Computed values

According to hybrid DFT (HSE06), cubic BaSiF₆ (001) (Fm-3m, #225) (12.8 Å slab) has a nearest-neighbor distance averaged over all atoms of 1.796 angstrom, a distance between the top and bottom atomic planes of the slab of 11.86 angstrom and a shortest interatomic distance d_min of 1.631 angstrom.
At the HSE06+D3 level, a 2D sheet of orthorhombic MoSSe (Pnnm, #58) (2 layers thick) shows a nearest-neighbor distance averaged over all atoms of 2.421 angstrom, a thickness excluding van der Waals radii of 9.877 angstrom and an average interlayer distance d of 6.474 angstrom.
At the DFT-PBEsol level, tetragonal intermetallic PtNi₄Cu₄ (100) (I4/mmm, #139) (11.4 Å slab) shows a nearest-neighbor distance averaged over all atoms of 2.458 angstrom, a distance between the top and bottom atomic planes of the slab of 9.960 angstrom and a shortest interatomic distance d_min of 2.443 angstrom.
According to DFT (r2SCAN), tetragonal intermetallic Ti₅Mo₃ (110) (P4/mmm, #123) (11.2 Å slab) has a nearest-neighbor distance averaged over all atoms of 2.596 angstrom, a distance between the top and bottom atomic planes of the slab of 8.957 angstrom and a shortest interatomic distance d_min of 2.554 angstrom.
At the DFT (r2SCAN) level, the (10-10) surface of Nb2V3Fe (P63/mmc) (8.6 Å film) shows a nearest-neighbor distance averaged over all atoms of 2.532 angstrom, a distance between the top and bottom atomic planes of the slab of 7.187 angstrom and a shortest interatomic distance d_min of 2.337 angstrom.
According to DFT (r2SCAN), the (010) surface of CrPdAs (Pnma) (5.7 Å film) has a nearest-neighbor distance averaged over all atoms of 2.504 angstrom, a distance between the top and bottom atomic planes of the slab of 4.100 angstrom and a shortest interatomic distance d_min of 2.443 angstrom.
According to DFT-PBEsol, the (110) surface of Gd2Ge2O7 (C2/m) (11.1 Å film) has a nearest-neighbor distance averaged over all atoms of 1.841 angstrom, a distance between the top and bottom atomic planes of the slab of 9.928 angstrom and a shortest interatomic distance d_min of 1.735 angstrom.
At the DFT (r2SCAN) level, rhombohedral intermetallic LaNi₂In (10-10) (R-3m, #166) (7.7 Å slab) shows a nearest-neighbor distance averaged over all atoms of 2.576 angstrom, a distance between the top and bottom atomic planes of the slab of 6.494 angstrom and a shortest interatomic distance d_min of 2.390 angstrom.
According to DFT (r2SCAN), orthorhombic Y₂GeAs (001) (Cmcm, #63) (4.0 Å slab) has a nearest-neighbor distance averaged over all atoms of 2.741 angstrom, a distance between the top and bottom atomic planes of the slab of 2.310 angstrom and a shortest interatomic distance d_min of 2.615 angstrom.
According to DFT (r2SCAN), the (100) surface of ZrAl2Si (I4/mmm) (3.8 Å film) has a nearest-neighbor distance averaged over all atoms of 2.712 angstrom, a distance between the top and bottom atomic planes of the slab of 2.383 angstrom and a shortest interatomic distance d_min of 2.677 angstrom.
According to DFT (r2SCAN), tetragonal intermetallic YAg₂Al₂ (110) (P4/nmm, #129) (6.4 Å slab) has a nearest-neighbor distance averaged over all atoms of 2.667 angstrom, a distance between the top and bottom atomic planes of the slab of 4.413 angstrom and a shortest interatomic distance d_min of 2.488 angstrom.
At the DFT (r2SCAN) level, the (10-10) surface of PdPtSb2 (P-3m1) (3.6 Å film) shows a nearest-neighbor distance averaged over all atoms of 2.671 angstrom, a distance between the top and bottom atomic planes of the slab of 1.938 angstrom and a shortest interatomic distance d_min of 2.660 angstrom.
At the DFT (r2SCAN) level, orthorhombic platinum silicide PtSi₂ (100) (Pnnm, #58) (11.3 Å slab) shows a nearest-neighbor distance averaged over all atoms of 2.372 angstrom, a distance between the top and bottom atomic planes of the slab of 10.20 angstrom and a shortest interatomic distance d_min of 2.349 angstrom.
At the hybrid DFT (HSE06) level, the (001) surface of Cu2HfS2Se (C2/m) (19.9 Å film) shows a nearest-neighbor distance averaged over all atoms of 2.346 angstrom, a distance between the top and bottom atomic planes of the slab of 19.09 angstrom and a shortest interatomic distance d_min of 2.279 angstrom.
At the rVV10 level, a sheet of CrSCl (P3m1) (1 layer) shows a nearest-neighbor distance averaged over all atoms of 2.400 angstrom, a thickness excluding van der Waals radii of 2.766 angstrom and a unit-cell edge length a of 3.449 angstrom.
At the DFT-PBEsol level, B2 TmCd (110) (5.2 Å slab) shows a nearest-neighbor distance averaged over all atoms of 3.113 angstrom, a distance between the top and bottom atomic planes of the slab of 2.606 angstrom and a shortest interatomic distance d_min of 3.113 angstrom.
According to DFT (r2SCAN), tetragonal zirconium copper arsenide Zr₄CuAs (101) (P4/mcc, #124) (6.2 Å slab) has a nearest-neighbor distance averaged over all atoms of 2.710 angstrom, a distance between the top and bottom atomic planes of the slab of 4.832 angstrom and a shortest interatomic distance d_min of 2.623 angstrom.
According to hybrid DFT (HSE06), orthorhombic BaLaNO (100) (Pca2₁, #29) (3.7 Å slab) has a nearest-neighbor distance averaged over all atoms of 2.320 angstrom, a distance between the top and bottom atomic planes of the slab of 1.511 angstrom and a shortest interatomic distance d_min of 2.261 angstrom.
At the DFT-PBEsol level, a thin film exposing the (110) face of intermetallic RhCu₄Al₅ (thickness ≈ 9 Å, indexed as {310} in the underlying cubic cell, Ni substituted for the outermost Cu) shows a nearest-neighbor distance averaged over all atoms of 2.477 angstrom, a thickness excluding van der Waals radii of 8.255 angstrom and a distance from a substituent to the closest unsubstituted atom of the slab of 2.356 angstrom.
According to DFT (r2SCAN), TiNiGe half-Heusler (110) (9.9 Å slab) has a nearest-neighbor distance averaged over all atoms of 2.375 angstrom, a distance between the top and bottom atomic planes of the slab of 7.917 angstrom and a shortest interatomic distance d_min of 2.349 angstrom.
At the DFT-PBEsol level, orthorhombic GdAlO₃ (100) (5.3 Å slab) shows a nearest-neighbor distance averaged over all atoms of 1.919 angstrom, a distance between the top and bottom atomic planes of the slab of 4.499 angstrom and a shortest interatomic distance d_min of 1.812 angstrom.
According to DFT (r2SCAN), tetragonal intermetallic Zr₂Co₂Al (100) (P4/mbm, #127) (10.3 Å slab) has a nearest-neighbor distance averaged over all atoms of 2.546 angstrom, a distance between the top and bottom atomic planes of the slab of 9.200 angstrom and a shortest interatomic distance d_min of 2.459 angstrom.
According to DFT (r2SCAN), trigonal yttrium scandium sulfide YSc₂S₃ (10-10) (P-3m1, #164) (9.6 Å slab) has a nearest-neighbor distance averaged over all atoms of 2.563 angstrom, a distance between the top and bottom atomic planes of the slab of 8.646 angstrom and a shortest interatomic distance d_min of 2.457 angstrom.
At the DFT-PBEsol level, cubic intermetallic Mn₂FeGa (110) (F-43m, #216) (4.0 Å slab) shows a nearest-neighbor distance averaged over all atoms of 2.424 angstrom, a distance between the top and bottom atomic planes of the slab of 2.735 angstrom and a shortest interatomic distance d_min of 2.408 angstrom.